Simulation summary

crystal & symmetry & case & method & rise of the phonon-limited resistivity with temperature at 300 K in r2SCAN, with any correction for spin-orbit coupling [% per K] \\
\hline
monoclinic Ac$_3$Cu$_2$Si$_4$ & C2/m & - & Ziman's formula (on r2SCAN's electron-phonon coupling, with PBEsol's spin-orbit correction) & 0.374 \\
TaMo7 & Im-3m & spin-orbit: if heavy & Ziman's formula (on r2SCAN's electron-phonon coupling, with PBEsol's spin-orbit correction) & 0.382 \\
orthorhombic ScHfGe$_4$ & Amm2 & - & Ziman's formula (on r2SCAN's electron-phonon coupling, with PBEsol's spin-orbit correction) & 0.367 \\
rock-salt ScBi & Fm-3m & - & Ziman's formula (on r2SCAN's electron-phonon coupling, with PBEsol's spin-orbit correction) & 0.362 \\
Ta2V3Ge & P63/mmc & - & Ziman's formula (on r2SCAN's electron-phonon coupling, with PBEsol's spin-orbit correction) & 0.371 \\
tetragonal ZrTa$_2$N & I4/mmm & spin-orbit: if heavy & Ziman's formula (on r2SCAN's electron-phonon coupling, with PBEsol's spin-orbit correction) & 0.364 \\
Pt8Zn & I4/mmm & - & Ziman's formula (on r2SCAN's electron-phonon coupling, with PBEsol's spin-orbit correction) & 0.348 \\
orthorhombic Sr$_3$Au$_4$Si$_4$ & Immm & - & Ziman's formula (on r2SCAN's electron-phonon coupling, with PBEsol's spin-orbit correction) & 0.359 \\
Hf2SbO2 & I4/mmm & - & Ziman's formula (on r2SCAN's electron-phonon coupling, with PBEsol's spin-orbit correction) & 0.403 \\
orthorhombic NiIrP & Pnma & spin-orbit: if heavy & Ziman's formula (on r2SCAN's electron-phonon coupling, with PBEsol's spin-orbit correction) & 0.364 \\
cubic TaMo & Pm$\bar{3}$m & - & Ziman's formula (on r2SCAN's electron-phonon coupling, with PBEsol's spin-orbit correction) & 0.370 \\
orthorhombic ordered Hf$_{0.5}$Ti$_{1.5}$N & Amm2 & - & Ziman's formula (on r2SCAN's electron-phonon coupling, with PBEsol's spin-orbit correction) & 0.440 \\
ScSn2 & I41/amd & - & Ziman's formula (on r2SCAN's electron-phonon coupling, with PBEsol's spin-orbit correction) & 0.354 \\
tetragonal MgAg$_6$Sn & P4/mmm & - & Ziman's formula (on r2SCAN's electron-phonon coupling, with PBEsol's spin-orbit correction) & 0.344 \\
tetragonal TaPd$_9$Sn$_2$ & P4/mmm & - & Ziman's formula (on r2SCAN's electron-phonon coupling, with PBEsol's spin-orbit correction) & 0.353 \\
Li8CdTl3 & Cm & - & Ziman's formula (on r2SCAN's electron-phonon coupling, with PBEsol's spin-orbit correction) & 0.360 \\